Simulation summary

Ge2 Ni3 Sr1 (P6₃/mmc), single-crystalline, (101̄1) top surface, in-plane current with I ⟂ [1̄21̄0], specularity parameter p = 0 at all surfaces
functional: r2SCAN + a Boltzmann size-effect model
remark: not checked against measurements; its bulk resistivity comes from a calculation that missed its lab check
square-wire resistivity at 295 K (5 nm wide): 588 μΩ cm
square-wire resistivity at 295 K (10 nm wide): 381 μΩ cm
square-wire resistivity at 295 K (20 nm wide): 276 μΩ cm

Nb₂SnC MAX phase, single-crystalline, (0001) top surface, in-plane current with I ⟂ [112̄0], specularity parameter p = 0 at all surfaces
functional: r2SCAN + a Boltzmann size-effect model
remark: not checked against measurements; its bulk resistivity comes from a calculation that missed its lab check
square-wire resistivity at 295 K (5 nm wide): 28.0 μΩ cm
square-wire resistivity at 295 K (10 nm wide): 21.2 μΩ cm
square-wire resistivity at 295 K (20 nm wide): 17.6 μΩ cm

CrB-type NbB (Cmcm), single-crystalline, (101) top surface, in-plane current with I ⟂ [101̄], specularity parameter p = 0 at all surfaces
functional: r2SCAN + a Boltzmann size-effect model
remark: not checked against measurements; its bulk resistivity comes from a calculation that missed its lab check
square-wire resistivity at 295 K (5 nm wide): 32.0 μΩ cm
square-wire resistivity at 295 K (10 nm wide): 20.5 μΩ cm
square-wire resistivity at 295 K (20 nm wide): 14.5 μΩ cm

Li2IrIn (F-43m), (110) top surface, current along [1-10], single crystal with fully diffuse surfaces
functional: r2SCAN + a Boltzmann size-effect model
remark: not checked against measurements; its bulk resistivity comes from a calculation that missed its lab check
square-wire resistivity at 295 K (5 nm wide): 28.3 μΩ cm
square-wire resistivity at 295 K (10 nm wide): 18.2 μΩ cm
square-wire resistivity at 295 K (20 nm wide): 12.8 μΩ cm

nickeline (NiAs) (P6₃/mmc), Fuchs–Sondheimer p = 0, no grain-boundary scattering, averaged over orientations
functional: r2SCAN + a Boltzmann size-effect model
remark: not checked against measurements; its bulk resistivity comes from a calculation that missed its lab check; the lattice has imaginary phonons at 295 K in one or more functionals
square-wire resistivity at 295 K (5 nm wide): 31.6 μΩ cm
square-wire resistivity at 295 K (10 nm wide): 22.9 μΩ cm
square-wire resistivity at 295 K (20 nm wide): 18.6 μΩ cm
square-wire resistivity at 295 K (50 nm wide): 16.2 μΩ cm

B2 NiAl (Pm-3m), (111) top surface, current along [10-1], single crystal with fully diffuse surfaces
functional: r2SCAN + a Boltzmann size-effect model
remark: not checked against measurements; its bulk resistivity comes from a calculation that missed its lab check
square-wire resistivity at 295 K (5 nm wide): 22.3 μΩ cm
square-wire resistivity at 295 K (10 nm wide): 13.9 μΩ cm
square-wire resistivity at 295 K (20 nm wide): 9.66 μΩ cm

Co2 Si2 Y1 (I4/mmm), Fuchs–Sondheimer p = 0, no grain-boundary scattering, averaged over orientations
functional: r2SCAN + SOC + a Boltzmann size-effect model
remark: not checked against measurements; its bulk resistivity comes from a calculation that missed its lab check
square-wire resistivity at 295 K (5 nm wide): 45.5 μΩ cm
square-wire resistivity at 295 K (10 nm wide): 29.5 μΩ cm
square-wire resistivity at 295 K (20 nm wide): 21.3 μΩ cm
square-wire resistivity at 295 K (50 nm wide): 16.5 μΩ cm

L11 PtCu (R3̄m), single-crystalline, (101̄0) top surface, in-plane current with I ⟂ [1̄21̄0], specularity parameter p = 0 at all surfaces
functional: r2SCAN + a Boltzmann size-effect model
remark: not checked against measurements; its bulk resistivity comes from a calculation that missed its lab check
square-wire resistivity at 295 K (5 nm wide): 40.3 μΩ cm
square-wire resistivity at 295 K (10 nm wide): 22.3 μΩ cm
square-wire resistivity at 295 K (20 nm wide): 13.3 μΩ cm

face-centered cubic Au, Fuchs–Sondheimer p = 0, no grain-boundary scattering, averaged over orientations
functional: r2SCAN + a Boltzmann size-effect model
remark: not checked against measurements
square-wire resistivity at 295 K (5 nm wide): 19.4 μΩ cm
square-wire resistivity at 295 K (10 nm wide): 11.1 μΩ cm
square-wire resistivity at 295 K (20 nm wide): 6.93 μΩ cm
square-wire resistivity at 295 K (50 nm wide): 4.38 μΩ cm

Mg2Rh (I4/mmm), (100) top surface, current in that plane and perpendicular to [010], single crystal with fully diffuse surfaces
functional: r2SCAN + a Boltzmann size-effect model
remark: not checked against measurements; its bulk resistivity comes from a calculation that missed its lab check
square-wire resistivity at 295 K (5 nm wide): 24.9 μΩ cm
square-wire resistivity at 295 K (10 nm wide): 14.6 μΩ cm
square-wire resistivity at 295 K (20 nm wide): 9.49 μΩ cm

Heusler MgNi₂In, single-crystalline, (110) top surface, in-plane current with I ⟂ [11̄0], specularity parameter p = 0 at all surfaces
functional: r2SCAN + a Boltzmann size-effect model
remark: not checked against measurements; its bulk resistivity comes from a calculation that missed its lab check
square-wire resistivity at 295 K (5 nm wide): 22.0 μΩ cm
square-wire resistivity at 295 K (10 nm wide): 14.9 μΩ cm
square-wire resistivity at 295 K (20 nm wide): 10.8 μΩ cm

Ag1 Pt5 Si1 (P4/mmm), single-crystalline, (001) top surface, in-plane current with I ⟂ [100], specularity parameter p = 0 at all surfaces
functional: r2SCAN + a Boltzmann size-effect model
remark: not checked against measurements; its bulk resistivity comes from a calculation that missed its lab check
square-wire resistivity at 295 K (5 nm wide): 31.8 μΩ cm
square-wire resistivity at 295 K (10 nm wide): 22.2 μΩ cm
square-wire resistivity at 295 K (20 nm wide): 17.2 μΩ cm

Al1 B2 (P6/mmm), single-crystalline, (101̄1) top surface, in-plane current with I ⟂ [1̄21̄0], specularity parameter p = 0 at all surfaces
functional: r2SCAN + a Boltzmann size-effect model
remark: not checked against measurements; its bulk resistivity comes from a calculation that missed its lab check
square-wire resistivity at 295 K (5 nm wide): 16.9 μΩ cm
square-wire resistivity at 295 K (10 nm wide): 10.7 μΩ cm
square-wire resistivity at 295 K (20 nm wide): 7.29 μΩ cm

alpha-Rh₂As, J ∥ [11̄0] on (110), single crystal, Fuchs-Sondheimer-type diffuse surfaces with p = 0
functional: r2SCAN + a Boltzmann size-effect model
remark: not checked against measurements; its bulk resistivity comes from a calculation that missed its lab check
square-wire resistivity at 295 K (5 nm wide): 25.9 μΩ cm
square-wire resistivity at 295 K (10 nm wide): 15.0 μΩ cm
square-wire resistivity at 295 K (20 nm wide): 9.55 μΩ cm

CsCl-type LuPd, Fuchs–Sondheimer p = 0, no grain-boundary scattering, averaged over orientations
functional: PBEsol + a Boltzmann size-effect model
remark: not checked against measurements; its bulk resistivity comes from a calculation that missed its lab check; the phonons aren't converged
square-wire resistivity at 295 K (5 nm wide): 25.1 μΩ cm
square-wire resistivity at 295 K (10 nm wide): 16.2 μΩ cm
square-wire resistivity at 295 K (20 nm wide): 11.9 μΩ cm
square-wire resistivity at 295 K (50 nm wide): 9.36 μΩ cm

FeB-type TiSi (Pnma), (001) top surface, current along [010], single crystal with fully diffuse surfaces
functional: r2SCAN + a Boltzmann size-effect model
remark: not checked against measurements; its bulk resistivity comes from a calculation that missed its lab check
square-wire resistivity at 295 K (5 nm wide): 75.0 μΩ cm
square-wire resistivity at 295 K (10 nm wide): 47.9 μΩ cm
square-wire resistivity at 295 K (20 nm wide): 33.8 μΩ cm

B1 Lu1 Ni4 (P6/mmm), J ∥ [112̄0] on (0001), single crystal, Fuchs-Sondheimer-type diffuse surfaces with p = 0
functional: r2SCAN + a Boltzmann size-effect model
remark: not checked against measurements; its bulk resistivity comes from a calculation that missed its lab check
square-wire resistivity at 295 K (5 nm wide): 61.0 μΩ cm
square-wire resistivity at 295 K (10 nm wide): 44.1 μΩ cm
square-wire resistivity at 295 K (20 nm wide): 35.2 μΩ cm

anti-post-perovskite V₃PN, J ∥ [11̄0] on (110), single crystal, Fuchs-Sondheimer-type diffuse surfaces with p = 0
functional: r2SCAN + a Boltzmann size-effect model
remark: not checked against measurements; its bulk resistivity comes from a calculation that missed its lab check; the mean free path is too short for Boltzmann transport to be reliable
square-wire resistivity at 295 K (5 nm wide): 128 μΩ cm
square-wire resistivity at 295 K (10 nm wide): 108 μΩ cm
square-wire resistivity at 295 K (20 nm wide): 98.8 μΩ cm

L12 YIn₃, single-crystalline, (111) top surface, in-plane current with I ⟂ [101̄], specularity parameter p = 0 at all surfaces
functional: r2SCAN + a Boltzmann size-effect model
remark: not checked against measurements; its bulk resistivity comes from a calculation that missed its lab check
square-wire resistivity at 295 K (5 nm wide): 35.9 μΩ cm
square-wire resistivity at 295 K (10 nm wide): 24.4 μΩ cm
square-wire resistivity at 295 K (20 nm wide): 18.6 μΩ cm

L12 TaIr₃ (Pm3̄m), J ∥ [101̄] on (111), single crystal, Fuchs-Sondheimer-type diffuse surfaces with p = 0
functional: r2SCAN + a Boltzmann size-effect model
remark: not checked against measurements; its bulk resistivity comes from a calculation that missed its lab check
square-wire resistivity at 295 K (5 nm wide): 35.9 μΩ cm
square-wire resistivity at 295 K (10 nm wide): 22.0 μΩ cm
square-wire resistivity at 295 K (20 nm wide): 14.9 μΩ cm

face-centered cubic Li, single-crystalline, (110) top surface, in-plane current with I ⟂ [11̄0], specularity parameter p = 0 at all surfaces
functional: r2SCAN + a Boltzmann size-effect model
remark: not checked against measurements
square-wire resistivity at 295 K (5 nm wide): 26.0 μΩ cm
square-wire resistivity at 295 K (10 nm wide): 17.2 μΩ cm
square-wire resistivity at 295 K (20 nm wide): 12.8 μΩ cm

Ca1 Ni2 Si2 (I4/mmm), J ∥ [010] on (100), single crystal, Fuchs-Sondheimer-type diffuse surfaces with p = 0
functional: r2SCAN + a Boltzmann size-effect model
remark: not checked against measurements; its bulk resistivity comes from a calculation that missed its lab check
square-wire resistivity at 295 K (5 nm wide): 30.0 μΩ cm
square-wire resistivity at 295 K (10 nm wide): 21.8 μΩ cm
square-wire resistivity at 295 K (20 nm wide): 17.6 μΩ cm

Rh1 Si1 (Pnma), J ∥ [100] on (010), single crystal, Fuchs-Sondheimer-type diffuse surfaces with p = 0
functional: r2SCAN + a Boltzmann size-effect model
remark: not checked against measurements; its bulk resistivity comes from a calculation that missed its lab check
square-wire resistivity at 295 K (5 nm wide): 605 μΩ cm
square-wire resistivity at 295 K (10 nm wide): 416 μΩ cm
square-wire resistivity at 295 K (20 nm wide): 325 μΩ cm

Mg1 Ru2 Sc3 (P4/mmm), J ∥ [11̄0] on (111), single crystal, Fuchs-Sondheimer-type diffuse surfaces with p = 0
functional: r2SCAN + a Boltzmann size-effect model
remark: not checked against measurements; its bulk resistivity comes from a calculation that missed its lab check
square-wire resistivity at 295 K (5 nm wide): 39.2 μΩ cm
square-wire resistivity at 295 K (10 nm wide): 25.7 μΩ cm
square-wire resistivity at 295 K (20 nm wide): 18.8 μΩ cm